Simulation summary

- TiTa<sub>5</sub>Pt<sub>2</sub> [P-4m2]: vdW-DF3-opt1 mean atomic volume 17 A^3/atom
- ZrNbCN [Pmm2], Se substituting for N (next to 4 Nb and 2 Zr), 1 in 8: HSE06 ΔE<sub>sub</sub> 2.9 eV